According to r2SCAN, VMgN2 (R-3m, No. 166) (spins antiparallel between neighbouring (11-20) planes) has a mean density of states in a window of roughly ±0.4 eV centred on EF of 0.476 states/eV per atom, a maximum local spin moment of 0.518 μ_B and an energy relative to the ferromagnetically initialized configuration of 81.18 meV per V atom. According to AM05, Sn2Zr2S7Se (Cm, No. 8) has a theoretical direct band gap of 0.250 eV. According to r2SCAN, TiCaS3 (Pm-3m, No. 221) has a formation energy of -1.6 eV per atom. According to r²SCAN+D4, a two-dimensional crystal of CuCl2 has a magnetic moment of 0.3 μB/atom. According to rev-vdW-DF2, Mo2W2SSe7 (P3m1, No. 156) ((0001) in-plane biaxial strain of +1.5%) has an electron effective mass m* of 0.69 m_e. At the r²SCAN+rVV10 level, TiZrThO6 (Cm, No. 8) (-1.6% axial strain in the [100] direction) shows a reciprocal of the direction-averaged inverse hole effective mass of 1.542 m_e, an E(ε) − E(0) of 1.620 meV atom⁻¹ and an axial stress under uniaxial loading (tensile positive) of -2.322 GPa. According to MS2, Ge4RuP4 (P1, No. 1) (-1.5% axial strain in the [100] direction) (remark: doubtful: the k-points may have missed a band edge, or a crossing of bands) has a reciprocal of the direction-averaged inverse hole effective mass of 1.265 m_e. At the WC level, Pt5ScSb (P4/mmm, No. 123) shows a mean density of states in a window of roughly ±0.2 eV centred on EF of 0.174 states/eV per atom. At the LDA level, monoclinic Cr5Te8 (C2/m) (remark: doubtful: it includes the strain energy of another functional's geometry) shows a formation energy of 0.0 eV per atom. According to rev-vdW-DF2, VSe5 (Cmcm, No. 63) (ferromagnetic configuration) has a volume per atom of 24 A^3/atom. At the r²SCAN+D4 level, B6NP5 (Pmm2, No. 25) ((001) in-plane biaxial strain of -3%) shows a theoretical electronic band gap of 0.9 eV. At the r2SCAN level, PbSn2Zn2Te5 (I4mm) shows a unit-cell edge length a of 4.438 angstrom, a c-axis length of 30.12 angstrom, a crystal density of 6.792 g/cc and a mean nearest-neighbour (NN) spacing of 2.883 angstrom. At the GW (G0W0 from PBEsol) level, C4H4O2 (P2_1, No. 4) shows a theoretical electronic band gap of 6.8 eV. According to SOGGA, Ga5FeNb (P4/mmm, No. 123) (keeping the ZrFeGa5 lattice) has a mean density of states in a window of roughly ±0.2 eV centred on EF of 0.510 states/eV per atom. At the MS-PBEl level, PtErSb (P4_2/mmc, No. 131) shows a mean density of states in a window of roughly ±0.4 eV centred on EF of 1.332 states/eV per atom, a spin polarisation near the Fermi level of -68.93 % and a maximum local spin moment of 2.540 μ_B. According to PBEsol+DMFT, NiPdMn4 (Amm2, No. 38) has a largest long-lived d-shell local moment in the paramagnetic state of 0.895 μ_B, an instantaneous d-shell moment (maximum over sites) of 2.296 μ_B and a mass enhancement m*/m of 1.774. According to r2SCAN, AlAgSeSO8 (Cm, No. 8) has a volume per atom of 12 A^3/atom. According to optB88-vdW, Rb2TeCl4Br2 (I4/mmm) (remark: without LO-TO splitting) has an ω_max(Γ) of 261 1/cm. At the r2SCAN level, LuGe3 (Cmcm) shows a compression modulus of 84 GPa. At the r2SCAN level, epsilon1-Cu3Ge (Pmmn) (-2% uniaxial strain along [100]) shows a mean density of states in a window of roughly ±0.2 eV centred on EF of 0.265 states/eV per atom, an E(ε) − E(0) of 2.653 meV atom⁻¹ and an axial stress under uniaxial loading (tensile positive) of -3.106 GPa. According to PBEsol, ZnPb4Se4Te (Cm, No. 8) (keeping the Pb4SnSe4Te lattice) has a reciprocal of the direction-averaged inverse hole effective mass of 0.273 m_e. At the r²SCAN-L level, NiPt2Zr3Ge3 (P3m1, No. 156) shows a theoretical electronic band gap of 0.9 eV. According to PBEsol, Li4La4SiGe3 (C2, No. 5) (keeping the La4Zn4SiGe3 lattice) has a compression modulus of 59 GPa. At the HSE06+D3(BJ) level, C12H6N2O2S2 (P2_1/c, No. 14) shows a theoretical electronic band gap of 1.6 eV.